Computed values

Calculations on CuMg30NiO32 [P4/mmm] with r2SCAN+U yield an effective valence band density of states (300 K) of 2.5e+20 cm^-3, a valence-band separation E_v1 − E_v2 within the VBM spin channel of 0.97 eV and an energy distance to the opposite-spin VBM of 0.01 eV.
With r2SCAN+U, we obtain for monoclinic sodium chromium molybdenum oxide Na3Cr2MoO6 [C2/m] an effective valence band density of states (300 K) of 8.8e+19 cm^-3, a valence-band separation E_v1 − E_v2 within the VBM spin channel of 0.13 eV and an energy distance to the opposite-spin VBM of 0.42 eV.
Calculations on tetragonal LiOPuSe [P4/nmm] with r²SCAN yield an effective valence band density of states (300 K) of 5.5e+20 cm^-3, a valence-band separation E_v1 − E_v2 within the VBM spin channel of 0.00 eV and an energy distance to the opposite-spin VBM of 2.02 eV.
Calculations on monoclinic potassium cerium bromide KCeBr4 [C2/m] with r2SCAN+rVV10 yield an effective valence band density of states (300 K) of 2.9e+21 cm^-3, a valence-band separation E_v1 − E_v2 within the VBM spin channel of 1.84 eV and an energy distance to the opposite-spin VBM of 1.82 eV.
Calculations on MgNiBr4 [R-3m] with r2SCAN+U+rVV10 yield an effective valence band density of states (300 K) of 2.7e+20 cm^-3, a valence-band separation E_v1 − E_v2 within the VBM spin channel of 0.00 eV and an energy distance to the opposite-spin VBM of 0.24 eV.
With r2SCAN+U, we obtain for RbInUCl6 [P-31c] an effective valence band density of states (300 K) of 1.4e+20 cm^-3, a valence-band separation E_v1 − E_v2 within the VBM spin channel of 0.00 eV and an energy distance to the opposite-spin VBM of 0.43 eV.
With r2SCAN+U, we obtain for Mg2SnVO6 [P1] an effective valence band density of states (300 K) of 7.5e+20 cm^-3, a valence-band separation E_v1 − E_v2 within the VBM spin channel of 1.43 eV and an energy distance to the opposite-spin VBM of 1.47 eV.
Calculations on AgCrF4 [Cmmm] with r2SCAN+U yield an effective valence band density of states (300 K) of 3.2e+20 cm^-3, a valence-band separation E_v1 − E_v2 within the VBM spin channel of 0.48 eV and an energy distance to the opposite-spin VBM of 0.24 eV.